Relaxed structures from a DFT study of the aqueous oxidation of the Al-P bond of AlCl2(H2O)-PH2 (a cluster model of AlP) by Br2; 3 further explicit waters, multistep oxidation

They can include metastable forms and fragments. Learned potentials proposed many of the starting structures.

The reactants' complex (1 Al, 2 Br, 2 Cl, 10 H, 4 O and 1 P atoms, singlet), relaxed in B3LYP-D4 in a continuum of water:
20
pbc="F F F"
O 0.719 -0.071 -0.629
Al 0.507 -1.558 0.379
Cl -1.084 -1.1 1.868
Cl 2.336 -1.764 1.52
P -0.236 -3.288 -1.006
Br -3.95 2.333 -1.032
Br -2.699 0.796 0.278
O -0.601 0.243 -2.842
O 0.391 1.745 2.944
O 1.229 2.2 0.401
H 0.949 0.853 -0.234
H 0.213 0.044 -1.5
H 1.054 -3.596 -1.524
H -0.186 -4.275 0.017
H -0.063 0.042 -3.625
H -1.345 -0.38 -2.887
H -0.277 2.374 3.26
H -0.09 0.905 2.842
H 2.18 2.389 0.422
H 0.954 2.106 1.35

The products' complex (1 Al, 2 Br, 2 Cl, 10 H, 4 O and 1 P atoms, singlet), relaxed in B3LYP-D4 in a continuum of water:
20
pbc="F F F"
O -1.755 0.812 -0.681
Al -1.941 0.63 1.058
Cl -2.452 2.485 2.016
Cl -3.266 -0.963 1.606
P 1.096 -2.205 -0.586
Br 0.62 -2.919 1.903
Br 1.217 -1.637 -3.124
O -0.281 0.165 1.652
O 1.794 1.304 0.547
O 0.422 1.222 -1.715
H -0.572 1.037 -1.283
H 1.044 1.295 -0.93
H 1.026 -3.573 -0.938
H -0.297 -1.992 -0.687
H -0.043 -0.783 1.84
H 0.543 0.623 1.281
H 2.047 2.177 0.893
H 2.597 0.757 0.585
H -2.489 1.153 -1.215
H 0.691 0.413 -2.222

An intermediate (1 Al, 2 Br, 2 Cl, 10 H, 4 O and 1 P atoms, singlet), relaxed in B3LYP-D4 in a continuum of water:
20
pbc="F F F"
O -0.208 -0.517 -1.311
Al 0.688 -0.563 0.399
Cl 1.36 -2.664 -0.05
Cl 2.086 -0.188 2.164
P 2.859 0.316 -0.694
Br 3.119 0.559 -2.938
Br -2.189 1.996 -1.566
O -3.093 0.068 0.995
O -0.821 -1.08 1.403
O 0.143 1.289 0.503
H -0.459 -1.354 -1.734
H -0.887 0.171 -1.551
H 3.315 1.586 -0.283
H 4.016 -0.439 -0.42
H -3.786 -0.568 0.754
H -2.989 0.646 0.205
H -1.732 -0.645 1.237
H -0.965 -2.024 1.577
H -0.593 1.668 -0.053
H 0.136 1.741 1.363

The products' complex (1 Al, 2 Br, 2 Cl, 10 H, 4 O and 1 P atoms, singlet), relaxed in B3LYP-D4 in a continuum of water:
20
pbc="F F F"
O -1.327 1.694 1.298
Al -1.655 -0.058 0.529
Cl -3.561 -0.219 1.582
Cl -1.782 0.635 -1.536
P 1.866 -0.476 -1.901
Br 2.335 1.304 -3.429
Br 1.31 -2.969 -0.368
O 1.344 1.838 1.264
O 0.047 -0.443 1.181
O -1.702 -1.956 0.102
H -1.947 2.425 1.143
H -0.403 2.055 1.264
H 0.91 -1.058 -2.765
H 2.938 -1.264 -2.387
H 1.886 2.135 2.013
H 1.854 2.04 0.462
H 0.549 -1.235 0.853
H 0.698 0.315 1.272
H -2.47 -2.34 -0.353
H -0.889 -2.425 -0.222

The products' complex (1 Al, 2 Br, 2 Cl, 10 H, 4 O and 1 P atoms, singlet), relaxed in B3LYP-D4 in a continuum of water:
20
pbc="F F F"
O 0.083 -1.015 -1.203
Al -1.397 -0.693 0.027
Cl -1.503 -2.911 0.496
Cl -2.953 -0.645 -1.609
P 2.838 0.8 -0.933
Br 1.567 2.248 1.272
Br 4.158 -0.172 -2.666
O -0.165 -0.475 1.531
O -1.079 1.214 -0.263
O -2.782 -0.204 1.326
H 0.391 -1.933 -1.288
H -3.7 -0.465 1.14
H 3.129 2.12 -1.337
H 3.869 0.694 0.025
H 0.464 0.291 1.581
H 0.324 -1.269 1.808
H -0.28 1.676 0.102
H -1.232 1.56 -1.158
H 0.89 -0.451 -1.125
H -2.622 -0.37 2.271
